Calculated properties

PBEsol gives CaV2O4 in Fd-3m a formation energy of -2.50 eV per atom.
r2SCAN gives tetragonal AgCu<sub>2</sub>SbSe<sub>4</sub> in I-42m, no. 121 a formation energy of -0.21 eV per atom.
RPA@PBEsol predicts that CoNi4Ag3 in Cmmm (remark: doubtful: it includes the strain energy of another functional's geometry) has a formation energy of 0.24 eV per atom.
LDA predicts that orthorhombic AgCu in Pmma, no. 51 has a formation energy of 0.10 eV per atom.